Calculated properties

With SevenNet-l3i5 (machine-learned potential), we obtain for Hf3CB2 (I4/mmm, tetragonal) an elastic constant C44 of 78.09 GPa, a Poisson's ratio (Hill average) of 0.255, a longitudinal speed of sound in a polycrystal of 5.699 km/s, a transverse speed of sound in a polycrystal of 3.270 km/s and an elastic Debye temperature of 453.1 K.

Calculations on Ca2ZnO3 (P-3m1, trigonal) with rigid-ion Morse (force field) yield an elastic constant C44 of 82.34 GPa, a Poisson's ratio (Hill average) of 0.318, a longitudinal speed of sound in a polycrystal of 6.777 km/s, a transverse speed of sound in a polycrystal of 3.502 km/s and an elastic Debye temperature of 509.1 K.

With PET-OMat-S (machine-learned potential), we obtain for VW2TiSi8 (P4/mmm, tetragonal) an elastic constant C44 of 168.6 GPa, a Poisson's ratio (Hill average) of 0.208, a longitudinal speed of sound in a polycrystal of 7.056 km/s, a transverse speed of sound in a polycrystal of 4.287 km/s and an elastic Debye temperature of 590.7 K.

Calculations on SrZrO2Se (P4mm) with PET-OMAD-S (machine-learned potential) yield an elastic constant C44 of 17.24 GPa, a Poisson's ratio (Hill average) of 0.338, a longitudinal speed of sound in a polycrystal of 5.147 km/s, a transverse speed of sound in a polycrystal of 2.548 km/s and an elastic Debye temperature of 319.2 K.

With MACE-MPA-0 (machine-learned potential), we obtain for Nb4InSiC2 (P-6m2, hexagonal) an elastic constant C44 of 95.63 GPa, a Poisson's ratio (Hill average) of 0.290, a longitudinal speed of sound in a polycrystal of 6.076 km/s, a transverse speed of sound in a polycrystal of 3.307 km/s and an elastic Debye temperature of 444.6 K.

With SevenNet-0 (machine-learned potential), we obtain for Zr2N2Te (P63/mmc) an elastic constant C44 of 44.74 GPa, a Poisson's ratio (Hill average) of 0.364, a longitudinal speed of sound in a polycrystal of 5.147 km/s, a transverse speed of sound in a polycrystal of 2.381 km/s and an elastic Debye temperature of 310.9 K.

Calculations on Sr2LaAgF8 (I4/mmm, tetragonal) with PET-MAD-S 1.6 (machine-learned potential) yield an elastic constant C44 of 29.13 GPa, a Poisson's ratio (Hill average) of 0.322, a longitudinal speed of sound in a polycrystal of 4.726 km/s, a transverse speed of sound in a polycrystal of 2.422 km/s and an elastic Debye temperature of 320.6 K.

Calculations on CaYPdAg (F-43m) with GGA-PBEsol yield an elastic constant C44 of 30.35 GPa, a Drude plasma energy (mean over directions) of 5.750 eV, a resistivity times mean free path, ρλ (mean over directions) of 10.09 10⁻¹⁶ Ω m², a Poisson's ratio (Hill average) of 0.326, a longitudinal speed of sound in a polycrystal of 4.059 km/s and a transverse speed of sound in a polycrystal of 2.063 km/s.

Calculations on Sr2Zn (I4/mmm, tetragonal) with GGA-PBEsol yield an elastic constant C44 of 13.99 GPa, a Drude plasma energy (mean over directions) of 3.823 eV, a Drude plasma energy (in the basal plane) of 3.860 eV, a Drude plasma energy (along c) of 3.748 eV, a resistivity times mean free path, ρλ (mean over directions) of 18.97 10⁻¹⁶ Ω m² and a resistivity times mean free path, ρλ (in the basal plane) of 17.79 10⁻¹⁶ Ω m².

Calculations on Ir5Rh3 (P4/mmm, tetragonal) with SevenNet-l3i5 (machine-learned potential) yield an elastic constant C44 of 142.8 GPa, a Poisson's ratio (Hill average) of 0.342, a longitudinal speed of sound in a polycrystal of 4.907 km/s, a transverse speed of sound in a polycrystal of 2.405 km/s and an elastic Debye temperature of 329.9 K.

Calculations on Mg4GeSiO8 (P3m1, trigonal) with rigid-ion Morse (force field) yield an elastic constant C44 of 59.35 GPa, a Poisson's ratio (Hill average) of 0.304, a longitudinal speed of sound in a polycrystal of 7.094 km/s, a transverse speed of sound in a polycrystal of 3.762 km/s and an elastic Debye temperature of 561.3 K.

Calculations on Lu3InS6 (R3, rhombohedral) with SevenNet-0 (machine-learned potential) yield an elastic constant C44 of 27.93 GPa, a Poisson's ratio (Hill average) of 0.348, a longitudinal speed of sound in a polycrystal of 4.322 km/s, a transverse speed of sound in a polycrystal of 2.089 km/s and an elastic Debye temperature of 243.3 K.

Calculations on HfPd3Zn2 (P4/mmm, tetragonal) with MACE-MPA-0 (machine-learned potential) yield an elastic constant C44 of 44.89 GPa and a Poisson's ratio (Hill average) of 0.379.

With PET-OMAD-S (machine-learned potential), we obtain for SrPtGa (P-6m2) an elastic constant C44 of 22.09 GPa, a Poisson's ratio (Hill average) of 0.360, a longitudinal speed of sound in a polycrystal of 3.330 km/s, a transverse speed of sound in a polycrystal of 1.558 km/s and an elastic Debye temperature of 182.0 K.

Calculations on Li2CaMgBr6 (R3, rhombohedral) with PET-MAD-S 1.6+D3(BJ) (machine-learned potential) yield an elastic constant C44 of 17.01 GPa, a highest zone-centre vibration of the computed cell of 304.4 cm⁻¹, a Poisson's ratio (Hill average) of 0.241, a longitudinal speed of sound in a polycrystal of 3.577 km/s, a transverse speed of sound in a polycrystal of 2.090 km/s and an elastic Debye temperature of 235.0 K.

With PET-OMat-S (machine-learned potential), we obtain for Ti4CuInN2 (P-6m2) an elastic constant C44 of 65.58 GPa, a Poisson's ratio (Hill average) of 0.270, a longitudinal speed of sound in a polycrystal of 6.269 km/s, a transverse speed of sound in a polycrystal of 3.521 km/s and an elastic Debye temperature of 488.9 K.

With GGA-PBEsol, we obtain for Pb4SnS4Se (R-3m, rhombohedral) an elastic constant C44 of 50.69 GPa, a Poisson's ratio (Hill average) of 0.265, a longitudinal speed of sound in a polycrystal of 3.700 km/s, a transverse speed of sound in a polycrystal of 2.092 km/s and an elastic Debye temperature of 234.4 K.

With SG4, we obtain for MgIrCuGa (F-43m, cubic) an elastic constant C44 of 90.05 GPa and a Poisson's ratio (Hill average) of 0.398.

With PET-OMAD-S (machine-learned potential), we obtain for Sc2InN3 (P-3m1, trigonal) an elastic constant C44 of 93.63 GPa, a Poisson's ratio (Hill average) of 0.256, a longitudinal speed of sound in a polycrystal of 7.710 km/s, a transverse speed of sound in a polycrystal of 4.416 km/s and an elastic Debye temperature of 645.0 K.

Calculations on YRh3Al2 (P6/mmm, hexagonal) with PET-OMat-S (machine-learned potential) yield an elastic constant C44 of 72.32 GPa, a Poisson's ratio (Hill average) of 0.273, a longitudinal speed of sound in a polycrystal of 5.754 km/s, a transverse speed of sound in a polycrystal of 3.216 km/s and an elastic Debye temperature of 414.5 K.

With PET-OMAD-S+D3(BJ) (machine-learned potential), we obtain for CsYCdBr6 (P312, trigonal) (remark: doubtful: it relaxed to a cell whose proportions differ from the given one's by over 8%) an elastic constant C44 of 5.89 GPa, a Poisson's ratio (Hill average) of 0.350, a longitudinal speed of sound in a polycrystal of 2.259 km/s, a transverse speed of sound in a polycrystal of 1.086 km/s and an elastic Debye temperature of 110.3 K.

Calculations on LiLuPtSn (F-43m) with GGA-PBEsol yield an elastic constant C44 of 85.28 GPa, a Poisson's ratio (Hill average) of 0.269, a longitudinal speed of sound in a polycrystal of 4.055 km/s, a transverse speed of sound in a polycrystal of 2.279 km/s and an elastic Debye temperature of 289.5 K.

Calculations on CdInSbSe (R3m, rhombohedral) with GGA-PBEsol yield an elastic constant C44 of 15.64 GPa, a Poisson's ratio (Hill average) of 0.325, a longitudinal speed of sound in a polycrystal of 3.515 km/s, a transverse speed of sound in a polycrystal of 1.789 km/s and an elastic Debye temperature of 188.8 K.

With GGA-PBEsol, we obtain for In4BP2Sb3 (R3m, rhombohedral) an elastic constant C44 of 21.99 GPa, a Poisson's ratio (Hill average) of 0.303, a Vickers hardness (empirical estimate) of 3.722 GPa, a longitudinal speed of sound in a polycrystal of 4.001 km/s, a transverse speed of sound in a polycrystal of 2.128 km/s and an elastic Debye temperature of 234.9 K.